Calculated properties

| Compound | Space group | Case | measured | Theory | Remark | Result |
|---|---|---|---|---|---|---|
| TaNbC2 | Pmm2 | - | - | MACE-MPA-0 (machine-learned potential) | - | volume per atom 11.7 Å^3/atom |
| Rh2O3(II)-type In2O3 | - | (001) in-plane biaxial strain of +1.5%, no out-of-plane cell relaxation | unstrained In2O3 (Ia-3): electron mass = 0.3 m_e (density-of-states) | DFT (PBE) | - | CBM effective mass 0.11 mₑ |
| MgTiCo6C2 | P4/mmm | - | - | r2SCAN meta-GGA | - | elastic constant C44 86.24 GPa |
| Ge5Si2C | P3m1 | -1.5% [11-20] uniaxial strain | - | DFT-LDA | doubtful | DOS within ~0.2 eV of E_F 0.072 states/eV per atom |
| Heusler VFe2Al | - | -4.5% [001] uniaxial strain | - | PET-OMat-S (machine-learned potential) | - | strain energy 27.82 meV per atom; uniaxial stress (tension positive) -17.72 GPa |
| As3InO4Se2 | Amm2 | - | - | DFT-LDA | - | DOS within ~0.2 eV of E_F 0.099 states/eV per atom |
| LuInN2 | P3m1 | using the ScInN2 cell parameters | - | DFT-LDA | - | static ε_r 10.7 |
| Sr2ZrSnO6 | Pmm2 | - | - | DFT (PBEsol) | doubtful | orientationally averaged effective hole mass (harmonic average) 1.348 mₑ |
| BaAl4 | I4/mmm | pressure: 6 GPa | - | PET-OMat-S (machine-learned potential) | - | lowest optical phonon frequency at Γ (imaginary shown as negative) 93.59 cm⁻¹ |
| LuBiAl2O6 | P4/mmm | - | - | MACE-MPA-0 (machine-learned potential) | - | volume per atom 10.4 Å^3/atom |
| 1T-HfS2 | - | - | - | DFT-LDA | - | volume per atom 20.3 Å^3/atom |
| ordered In0.2Ga0.8N | R3m | - | - | SevenNet-0 (machine-learned potential) | - | lowest optical phonon frequency at Γ (imaginary shown as negative) 67.49 cm⁻¹ |